Q: What does r2SCAN+rVV10 give for a two-dimensional structure of PdSe$_{4}$Sn in P2/m, No. 10 (layer count 3)?
A: The CBM depth below vacuum is 5.3 eV.

Task: estimate the DFT (LDA) result for a sheet of Pt3TeS5 (remark: doubtful).
Answer: CBM depth below vacuum 4.4 eV

Task: estimate the DFT (r2SCAN) result for GeMg$_{2}$O$_{6}$Si(010) surface in P2$_{1}$/c, No. 14 (5.0 Å thick film).
Answer: CBM depth below vacuum 3.0 eV

Q: What does DFT (PBEsol) give for a Nb-on-Re substitution (Nb_Re) in a sheet of zirconium rhenium sulfide ZrReS4 (substituted fraction x = 1/6)?
A: The CBM depth below vacuum is 5.7 eV.

Q: What does hybrid DFT (HSE06) give for As$_{2}$Sr$_{3}$(010) surface in Immm, No. 71 (11.9 Å thick film)?
A: The CBM depth below vacuum is 2.6 eV.

Q: What does DFT (r2SCAN) give for AlP(001) surface in P4$_{2}$/mnm, No. 136 (3.9 Å thick film)?
A: The CBM depth below vacuum is 3.5 eV.

Task: estimate the HSEsol result for Al$_{3}$AsSb$_{2}$(10$\bar{1}$0) surface in P6$_{3}$mc, No. 186 (3.7 Å thick film).
Answer: CBM depth below vacuum 3.4 eV

Q: What does HSEsol give for a two-dimensional structure of C$_{2}$F$_{6}$O$_{6}$S$_{2}$Zn in R$\bar{3}$, No. 148 (layer count 2)?
A: The CBM depth below vacuum is 1.2 eV.